Calculated properties

crystal; case; functional; remark; result
C6H6/WSi2(112) adsorption system (tetragonal phase, Si-terminated, 14.5 Si/nm² preadsorbed); simulation cell of 1.24 nm² in the surface plane; rev-vdW-DF2; "the layer rearranges into a lower form than its reference; an adsorbed state may be short-lived; the search may have missed a lower arrangement of the layer"; "shortest bond from adsorbate C to surface Si 1.97 Å; longest C-C bond length within the adsorbate 1.50 Å"
CH2CHCCH(ads) on Ti5Si3(0001) with Si/Ti termination; -; rev-vdW-DF2; the program warned about an electronic state; "shortest bond from adsorbate C to surface Si 1.94 Å; shortest bond from adsorbate C to surface Ti 2.16 Å; longest C-H bond length within the adsorbate 1.10 Å; longest C-C bond length within the adsorbate 1.46 Å"
Zr(CH3)2Cp2 adsorbed on Si-terminated ZrSi2(021) (axes c < a < b); -; rev-vdW-DF2; -; "shortest bond from adsorbate C to surface Si 1.98 Å; shortest bond from adsorbate C to surface Zr 2.83 Å; shortest bond from adsorbate H to surface Zr 2.35 Å; longest Zr-C bond length within the adsorbate 2.54 Å; longest Zr-H bond length within the adsorbate 2.35 Å; longest C-C bond length within the adsorbate 1.43 Å"
CO adsorbed on a PtSi(011) slab (axes b < a < c), Si-terminated and precovered with 15.8 Si per nm²; simulation cell of 1.58 nm² in the surface plane; rev-vdW-DF2; "the surface itself rearranges; the search may have missed a lower arrangement of the layer"; "shortest bond from adsorbate C to surface Si 1.86 Å; shortest bond from adsorbate O to surface Si 1.69 Å; C-O bond length within the adsorbate 1.51 Å"
CH3CH(CH3)NCHCNC(CH3)CH3(ads) on CoSi2(110) with Co/Si termination; -; rev-vdW-DF2; -; "shortest bond from adsorbate C to surface Si 2.02 Å; shortest bond from adsorbate N to surface Si 1.81 Å; shortest bond from adsorbate C to surface Co 1.93 Å; longest C-C bond length within the adsorbate 1.53 Å; longest C-N bond length within the adsorbate 1.48 Å"
CN adsorbed on the Ru/Si-terminated (110) facet of RuSi with CsCl-type structure at an Si precoverage of 14.4 per nm²; simulation cell of 0.97 nm² in the surface plane; rev-vdW-DF2; "the surface itself rearranges; an adsorbed state may be short-lived"; "shortest bond from adsorbate C to surface Si 1.86 Å; C-N bond length within the adsorbate 1.17 Å"